Simulation summary

We ran HSE03 on Pb4SnSTe4 [R3m, rhombohedral] and found that its computed smallest direct gap is 0.650 eV.
When Ca2NiN2 [C2/m, monoclinic] is calculated with DFT (r2SCAN), the density is 3.686 g/cm³, the mean distance to the nearest neighbour is 2.043 Å, the lattice constant a is 10.71 Å, the lattice constant b is 4.915 Å, the lattice constant c is 6.794 Å and the β of the conventional cell is 122.8 °.
When NiCuAl2 [Fm-3m, cubic] is calculated with DFT (r2SCAN), the volume is 12.3 Å³ per atom.
We ran DFT-PBEsol on Zn6S2TeSe3 [P1, triclinic] and found that its computed smallest direct gap is 1.310 eV.
When Ba2MgIn3 [Cm] (at 1 GPa) is calculated with hybrid DFT (HSE06), the density of states within about 0.2 eV of the Fermi level is 0.412 states/eV per atom.
When BiSbTe3 [Cm, monoclinic] is calculated with DFT (LDA), the shear modulus (Hill average) is 18.90 GPa, the Young's modulus (Hill average) is 48.45 GPa, the highest zone-centre vibration of the computed cell is 158.6 cm⁻¹ and the Poisson's ratio (Hill average) is 0.282.
When Sr2Ca2Bi2S [I4/mmm, tetragonal] is calculated with r²SCAN-L, the computed smallest direct gap is 1.118 eV.
We ran DFT (r2SCAN) on Ba3SrAu4Sn2 [C2, monoclinic] and found that its volume is 29.8 Å³ per atom.
We ran DFT-PBEsol on Rb2CaCd2O4 [C2/m] and found that its elastic Debye temperature is 288.7 K.
We ran DFT (r2SCAN) on Na3CrMo2O6 [C2/m, monoclinic] (remark: not the ground state) and found that its volume is 10.3 Å³ per atom.
We ran SevenNet-0 (machine-learned potential) on La2Co3AgSi4 [C222] and found that its energy of formation is -0.62 eV per atom.
When Au2In2S3Se [C2, monoclinic] is calculated with PET-MAD-S 1.6 (machine-learned potential), the volume is 25.1 Å³ per atom.